First-principles data

We ran DFT (PBEsol) on the band of the antisymmetric deformation of CH3 bonded to C (mixed with the scissor of CH2 bonded to C and N; 3 modes per cell) at the reacting site after the step (O)2Hf(NEtMe)2* + H2O → (O)2Hf(NEtMe)(OH)* + HNEtMe (earlier: Hf(NEtMe)4 binds at O-H and loses NEtMe as HNEtMe, then the grafted group loses NEtMe as HNEtMe to another O-H) on amorphous SiO2 with 4.1 OH per nm² (1.5 nm² cell) (remark: such values missed their lab check in r2SCAN+rVV10; one small patch, and a learned potential made the glass; the product may have lower forms) and found that its harmonic wavenumber (intensity-weighted mean) is 1418 cm-1.